First-principles data

formula; space group; system; theory; remark; result
SrLaZnRuO6; Pc; -; r2SCAN and HSE06; -; elastic stiffness C46 -2.5 GPa
CrLi₂Cl₄; C2/c; -; r2SCAN+U; -; "Cl rms displacement from equilibrium along a, ⟨u_a²⟩^(1/2), at 298 K 0.128 Å; Cl rms displacement from equilibrium along b, ⟨u_b²⟩^(1/2), at 298 K 0.129 Å; rms thermal displacement of Cl atoms parallel to c at 298 K 0.139 Å"
KAsO2; Pbcm; -; DFT (r2SCAN); -; "mean on-site interatomic force constant (IFC) for K 44 N/m; mean on-site interatomic force constant (IFC) for As 411 N/m; mean on-site interatomic force constant (IFC) for O 211 N/m"
Zr₃HfO₈; P1; free holes; r2SCAN with spin–orbit coupling; -; "absolute Seebeck coefficient S(T = 300 K) at doping level N = 1e+18 cm⁻³ 623 μV/K; absolute Seebeck coefficient S(T = 300 K) at doping level N = 1e+19 cm⁻³ 426 μV/K; absolute Seebeck coefficient S(T = 300 K) at doping level N = 1e+20 cm⁻³ 239 μV/K; absolute Seebeck coefficient S(T = 300 K) at doping level N = 1e+21 cm⁻³ 113 μV/K"
Rh₃GdB₂; P6/mmm; -; DFT (PBEsol); -; "electrical resistivity along the a axis at room temperature 83 μΩ-cm; ρ (I ∥ c) at room temperature 15 μΩ-cm"
D022 Ni₃Ta; -; Ta 4f core-level photoemission, reference: tantalum, in space group 229; DFT (r2SCAN); -; "core-level binding energy referenced to the Fermi level 22.92 eV; core-electron binding energy shift (ΔCEBE) 1.32 eV; initial-state component of the XPS chemical shift 1.16 eV; final-state contribution to the CLS 0.15 eV"
Sr4BiNTe; I4mm; -; r2SCAN with spin–orbit coupling; The undoped crystal's own electrons and holes change the coefficient by 10 μV/K or more up to 10¹⁸ per cm³ at 900 K, and the second set's often at heavier doping and lower temperature too. Those values hang on the gap, and on giving electrons and holes the same relaxation time. r2SCAN usually makes a gap too narrow. HSE06 gives these bands a gap of 0.94 eV; "intrinsic carrier conc. (T = 600 K) 2.3e+16 per cm³; intrinsic carrier conc. (T = 900 K) 5.1e+17 per cm³"
LiSr3NbO6; R-3c; -; hybrid DFT (HSE06); -; "ε∞ 3.64; refractive index n 1.91; refractive index anisotropy (Δn) 0.027; sub-gap reflectivity R 0.098; electronic contribution to the polarizability 17.3 Å³ per formula unit"
CdCa₂As₂; Cmc2₁; -; r2SCAN and r2SCAN+rVV10; -; "ε∞ 9.22; ionic permittivity 7.67; refractive index n 3.04; refractive index anisotropy (Δn) 0.091; sub-gap reflectivity R 0.254; electronic contribution to the polarizability 21.9 Å³ per formula unit"
Sr2CdUO6; P21/c; holes; HSE06 with spin–orbit coupling; -; "absolute Seebeck coefficient S(T = 600 K) at doping level N = 1e+18 cm⁻³ 755 μV/K; absolute Seebeck coefficient S(T = 600 K) at doping level N = 1e+19 cm⁻³ 557 μV/K; absolute Seebeck coefficient S(T = 600 K) at doping level N = 1e+20 cm⁻³ 360 μV/K; absolute Seebeck coefficient S(T = 600 K) at doping level N = 1e+21 cm⁻³ 172 μV/K"
CoNa₆S₄; P6₃mc; absolute temperature 300 K; DFT (r2SCAN); -; "cubic anharmonic force as a percentage of the harmonic force at classical thermal displacements 25; % of heat-carrying phonon scattering from 4ph processes 11; off-diagonal contribution to lattice thermal conductivity in percent 23"
Ni3Mo2O8(TeO3); C2/m; at 600 K; r2SCAN+U; -; "a-axis κph within one 100 nm crystallite 2.2 W/(m·K); κL ∥ b (within one 100 nm grain) 2.3 W/(m·K); single-grain lattice thermal conductivity κl (c axis, 100 nm grain) 1.7 W/(m·K)"